Computed values

reaction Rh(acac)3(g) + 3/2 BH3(g) → Rh(s) + 3/2 BH2OC(CH3)(CHC(CH3)(O))(g) + 3/2 Hacac(g), Hacac: acetylacetone (enol), acac: acetylacetonate by ωB97M-V with measured sublimation enthalpies (remark: this method missed its lab check) -> enthalpy of reaction at 298 K -3.78 eV
reaction MoO2I2(g) + CH3OH(g) → Mo(s) + HCHO(g) + O2(g) + 2 HI(g) by ωB97M(2) with measured sublimation enthalpies (remark: the same calculation in ωB97M-V missed its lab check) -> enthalpy of reaction at 298 K 5.90 eV
reaction Ru(C6H6)(chd)(g) + 12 HCOOH(g) → Ru(s) + 24 CO(g) + 19 H2(g), chd: 1,3-cyclohexadiene by CCSD(T) with measured sublimation enthalpies -> enthalpy of reaction at 298 K 16.37 eV
reaction IrH(PF3)4(g) + 9/2 H2O2(g) → Ir(s) + 4 POF3(g) + 5 H2O(g) by ωB97M-V with measured sublimation enthalpies (remark: this method missed its lab check) -> enthalpy of reaction at 298 K -15.37 eV
reaction Ti(N(CH3)2)3Cp(g) + 13/2 [AlH(CH3)2]2(g) → Al3Ti(s) + Al(CH3)2Cp(g) + 9 Al(CH3)3(g) + 3 HCN(g) + 19/2 H2(g) by ωB97M(2) with measured sublimation enthalpies and rev-vdW-DF2's formation energy of the solid (remark: the same calculation in ωB97M-V missed its lab check) -> enthalpy of reaction at 298 K 8.68 eV
reaction Mo((CH3)3CN)2(N(CH3)2)2(g) + 2 SiH4(g) → MoSi2(s) + 2 CH3C(CH2)CH3(g) + 2 CH3NCH2(g) + 3 H2(g) + 2 NH3(g) by ωB97M-V with measured sublimation enthalpies and rev-vdW-DF2's formation energy of the solid (remark: this method missed its lab check) -> enthalpy of reaction at 298 K -1.23 eV
net ALD reaction Ni(CH₂CHCH₂)₂(g) + 2 SiH₂I₂(g) → NiSi₂(s) + 2 I2(g) + 4 H₂(g) + 3 C₂H₂(g) by ωB97M-V with measured sublimation enthalpies and rev-vdW-DF2's formation energy of the solid (remark: this method missed its lab check) -> enthalpy of reaction at 298 K 6.35 eV